PBEsol predicts that Mg2Zn3Se3Te2 (space group Cm) has a formation energy of -0.73 eV per atom.
r2SCAN gives Mo$_{5}$Ni$_{2}$V (space group P-4m2) a longitudinal speed of sound in a polycrystal of 6.472 km/s, a transverse speed of sound in a polycrystal of 3.390 km/s and an elastic Debye temperature of 468.1 K.
HSEsol predicts that As$_{2}$CdK$_{2}$Mg (space group P-4m2) has a computed smallest direct gap of 1.199 eV.
LDA gives CuRuSn (space group P4/nmm) a density of states within about 0.2 eV of the Fermi level of 0.842 states/eV per atom.